wurtzite AlN (P63mc), B on Al's site next to Li on Al's site, charge 0, spin 1, about C1 symmetry, nucleus: Al with 4 N at 1.87 to 1.96 Å, 1.96 Å from the atom with the most spin / r2SCAN on HSE06 geometries / ²⁷Al quadrupolar coupling constant 5.79 MHz / spin-up minus spin-down electron count in the atom's Voronoi cell -0.003 electrons